According to PBEsol on rescaled r2SCAN geometries, a free-standing 1.92 nm diameter [111] nanowire of NiAl (space group Pm-3m) (122 atoms per repeat, as Al61Ni61, 300 K, current along the wire) (remark: not checked against measurements) has a ballistic quantum conductance at ΔEF = -0.2 eV of 27.7 G₀, a ballistic quantum conductance at ΔEF = -0.1 eV of 24.6 G₀, a ballistic quantum conductance at ΔEF = +0.1 eV of 28.9 G₀ and a ballistic quantum conductance at ΔEF = +0.2 eV of 29.5 G₀. According to r2SCAN+rVV10, the band of the antisymmetric Si-C stretch of CH3 bonded to Si (mixed with the skeletal bend at Si bonded to two C and two O; rock of CH3 bonded to Si; one mode per cell) at the reacting site after the step O-H* + SiMe3(OMe) → O-SiMe2(OMe)* + CH4 on a-SiO2 surface at a coverage of 4.1 OH/nm² (simulation cell of 1.5 nm²) (remark: not checked against measurements; one small patch, and a learned potential made the glass; the product may have lower forms) has a surface-normal component of the infrared intensity per cell of 3.4 km/mol.